compound	system	method	result
gas-phase oxidative addition Ru(tmm)(CO)2 + Cl2 → Ru(tmm)Cl2(CO)2	tmm: trimethylenemethane	ωB97X-D3(BJ)	first reactant's Hirshfeld charge on ruthenium 0.34 e; reacting Cl–Cl bond distance in reactant 2 1.98 Å; Mayer bond order of the reacting Cl–Cl bond in the second reactant 1.10; q(Cl) (Hirshfeld, reacting atom of reactant 2) 0 e
bimolecular oxidative-addition reaction between Ru(C6H6)(g) and PH3(g) producing RuH(C6H6)(PH2)(g)	-	ωB97X-V	first reactant's Hirshfeld charge on ruthenium 0.20 e